Computed values

We ran DFT-PBEsol on CdO [R3m, No. 160] (+1% [0001] uniaxial strain) and found that its energy relative to the unstrained cell is 0.293 meV/atom and its uniaxial stress, positive in tension is 0.589 GPa.

We ran MACE-MPA-0 (machine-learned potential) on HfCaGeO5 [C2/c, No. 15] (biaxially strained by +1% in the (001) plane) and found that its energy relative to the unstrained cell is 1.666 meV/atom and its mean in-plane stress, positive in tension is 1.920 GPa.

When alpha-Ti [P6_3/mmc, No. 194] (biaxially strained by +2.4% in the (10-10) plane) is calculated with PET-MAD-S 1.6 (machine-learned potential), the energy relative to the unstrained cell is 10.43 meV/atom and the mean in-plane stress, positive in tension is 3.990 GPa.

When Sn3Ge5 [P-4m2] (+1.5% biaxial strain in the (110) plane) is calculated with PET-MAD-S 1.6 (machine-learned potential), the energy relative to the unstrained cell is 2.745 meV/atom and the mean in-plane stress, positive in tension is 1.091 GPa.

When CdZn4S2Te3 [R3m] (-0.8% biaxial strain in the (10-10) plane) is calculated with Stillinger-Weber (force field), the energy relative to the unstrained cell is 1.325 meV/atom and the mean in-plane stress, positive in tension is -1.030 GPa.

When InAlP2 [P3m1] (+3% biaxial strain in the (0001) plane, other dimensions held) is calculated with N12, the energy relative to the unstrained cell is 22.67 meV/atom and the mean in-plane stress, positive in tension is 5.160 GPa.

When In6NP4As [R3] (-1% biaxial strain in the (0001) plane) is calculated with DFT-PBEsol, the energy relative to the unstrained cell is 2.174 meV/atom and the mean in-plane stress, positive in tension is -1.484 GPa.

When Al2PAs [P3m1] (+3% uniaxial strain along [0001], other dimensions held) is calculated with SevenNet-0+D3(BJ) (machine-learned potential), the energy relative to the unstrained cell is 8.799 meV/atom and the uniaxial stress, positive in tension is 4.349 GPa.

When Ta2O5 [Cmmm] (+2.4% biaxial strain in the (010) plane) is calculated with DFT-r2SCAN, the energy relative to the unstrained cell is 25.37 meV/atom and the mean in-plane stress, positive in tension is 11.81 GPa.

When SiC [P-6m2, No. 187] (-2% [0001] uniaxial strain) is calculated with GFN1-xTB (tight binding), the energy relative to the unstrained cell is 0.395 meV/atom and the uniaxial stress, positive in tension is -0.391 GPa.

We ran PET-OMat-S (machine-learned potential) on NiRh3Ca2 [R-3m, No. 166] (+2% [1-100] uniaxial strain) and found that its energy relative to the unstrained cell is 3.033 meV/atom and its uniaxial stress, positive in tension is 2.802 GPa.

We ran optB88-vdW on InGaZnO4 [R3m] (-1.5% uniaxial strain along [11-20]) and found that its energy relative to the unstrained cell is 1.305 meV/atom and its uniaxial stress, positive in tension is -2.311 GPa.